Calculated properties

According to r2SCAN, a dilute solid solution of selenium in MoYN$_2$ (Pnma, orthorhombic) has an E$_{sol}$(Se_N) of 1.82 eV, an enthalpy of solution of Se substituting for N at the solubility limit of 3.68 eV and a misfit volume of substitutional selenium on the nitrogen sublattice of 15.5 Å^3. According to r2SCAN, Ru$_3$Mo(10$\bar{1}$3) surface (P6$_3$/mmc, hexagonal) has a surface energy of 2.85 J/m2. At the r2SCAN level, CoMoB (Pnma, orthorhombic) shows a r2SCAN E$_{ad}$(H$_2$O) of -0.97 eV, a r2SCAN E$_{ad}$(NH$_3$) of -1.35 eV and an E$_{ads}$(H$_2$O) − E$_{ads}$(NH$_3$) (r2SCAN) of 0.387 eV. At the r2SCAN level, HfY$_4$N$_5$ (C2/m, monoclinic) shows a modulus of elasticity in shear of 142 GPa and a tensile modulus of 339 GPa. According to r²SCAN+rVV10, PdMnTe$_4$ (C2/m, monoclinic) has a net magnetization of 0.00 μB/atom. At the r²SCAN+rVV10 level, In$_2$BiTe$_3$ (P$\bar{3}$m1, trigonal) shows a modulus of elasticity in shear of 18 GPa and a tensile modulus of 47 GPa. According to r2SCAN, InSnO2 (R-3m) has a formation enthalpy of -1.40 eV/atom. According to r2SCAN, the (123) surface of Y3Pt2Ga9 (Immm) has a vacuum work function of 4.15 eV.